Simulation summary

Task: estimate the r²SCAN+rVV10 result for the Co2ZnSi (110) surface [Fm-3m] (7.9 Å thick).
Answer: calculated band gap 0.00 eV

Task: estimate the r²SCAN result for the (001) surface of CrPd2Au6 [C2/m] (18.2 Å film) (remark: not the ground state).
Answer: net spin moment 0.46 Bohr magnetons per atom